Calculated properties

- hexagonal C2MoOs5Re2 (P-6m2, No. 187), compare: mixture: DFT (LDA) V_0 (LDA) 12.23 Å^3/atom, LDA formation energy -0.055 eV per atom